a-In–Ga–Zn–O with cation ratio In:Ga:Zn = 1:3:6, O atom (bonded to 2 Ga and 2 Zn; 2.56 Å from the defect) at interstitial H (charge -1; as H on metal; nearest metals Zn at 1.7 Å, Zn at 1.7 Å, Ga at 2.6 Å, Zn at 2.7 Å and Ga at 3.0 Å) by r2SCAN (remark: not checked against measurements; a learned potential made the glass; usually not the lowest form at this charge; without the cell's charged background, about 0.2 eV higher per unit of positive charge; with the core hole its sign may differ) -> initial-state chemical shift of the O 1s binding energy from its mean in the defect-free film 0.39 eV, O 1s binding energy shift in the initial-state approximation, relative to the same atom without the defect -0.10 eV
decomposition of surface-bound Ru(C<sub>2</sub>H<sub>5</sub>)Cl(CO)<sub>3</sub> to surface-bound RuCl(CO)<sub>3</sub> and C<sub>2</sub>H<sub>5</sub> on aluminum-terminated RuAl(100) by optB88-vdW//rev-vdW-DF2 (remark: the same calculation in rev-vdW-DF2 missed its lab check) -> E<sub>TS</sub> − E<sub>IS</sub>, with the adsorbed reactant as initial state 0.64 eV
Rh3Si4 (Pnma) by RPBE//rev-vdW-DF2 -> formation energy -0.69 eV atom⁻¹
a-In–Ga–Zn–O with cation ratio In:Ga:Zn = 1:1:2, Zn atom (neighbours O at 1.89, 1.95 and 1.96 Å; nearest metal Ga at 2.77 Å; 1.9 Å from the defect) at an O vacancy (charge +1; the missing O was bonded to 1 In, 1 Ga and 2 Zn; nearest metals Ga at 1.9 Å, Zn at 1.9 Å, In at 2.1 Å, Zn at 2.4 Å and In at 3.3 Å) by HSE06 on r2SCAN geometries (remark: not checked against measurements; a learned potential made the glass; it may ionize in a larger cell; the isotropic part lacks core polarization; this form is never the stable one in HSE06) -> Fermi contact term a<sub>iso</sub> for ⁶⁷Zn 49.5 MHz, smallest-magnitude principal component of the zinc-67 hyperfine interaction 42.4 MHz, principal ⁶⁷Zn HFCC (middle in magnitude) 43.8 MHz, ⁶⁷Zn hyperfine tensor eigenvalue of greatest magnitude 62.2 MHz
CH<sub>3</sub>CC* + O* → CH<sub>2</sub>CC* + OH* on W(110) by harmonic transition-state theory on r2SCAN+rVV10//rev-vdW-DF2 (remark: the same calculation in rev-vdW-DF2 missed its lab check on barriers) -> log₁₀(k<sub>1</sub>/s⁻¹), forward step, per site with θ = 1 for each adsorbed reactant, T = 200 °C -5.6, log₁₀(k<sub>1</sub>/s⁻¹), forward step, per site with θ = 1 for each adsorbed reactant, T = 300 °C -2.4, log₁₀(k<sub>1</sub>/s⁻¹), forward step, per site with θ = 1 for each adsorbed reactant, T = 400 °C -0.2, log10 of the reverse reaction rate per site in s⁻¹ at unit coverages and 300 °C 10.2
the Σ99 (557)[1-10] symmetric tilt grain boundary in rock-salt TiN by LAK + Landauer transport (remark: the same calculation in r2SCAN missed its lab check on pure metals' clean boundaries) -> areal resistance 1.01 fΩ m², mean probability of electron backscattering at the interface 56.9 %, area-normalized Landauer conductance 0.5658 ×10¹⁵ S/m²
gaseous FeCl3, name: iron trichloride by r2SCAN-D4//ωB97X-D3(BJ) (remark: not checked against measurements; a ground state's spin is unsure) -> IE_ad 10.85 eV
a-Al<sub>2</sub>O<sub>3</sub> with an OH site density of 7.2 sites/nm², reaction O-[C3H9Si]* + Ru(EtCp)2 → O-Ru(EtCp)* + [C3H9Si]EtCp (Ru(EtCp)2 = bis(ethylcyclopentadienyl)ruthenium) at a full inhibitor layer of (dimethylamino)trimethylsilane (bound by SiMe3(NMe2) + H* → SiC3H9* + C2H7N; 2.7 per nm²), less one molecule per cell,, 1.11 nm² cell, gas at 10 Pa by transition-state theory on ωB97M-V//r2SCAN+rVV10 (remark: not checked against measurements; one patch of a glass that a learned potential made; the slab has a lower form; with estimated vibrations) -> log10 of the net rate per site in s⁻¹ at 150 °C, for this reaction in the absence of competing ones -41.1, log10 of the net rate per site in s⁻¹ at 250 °C, for this reaction in the absence of competing ones -32.6, log10 of the net rate per site in s⁻¹ at 350 °C, for this reaction in the absence of competing ones -26.8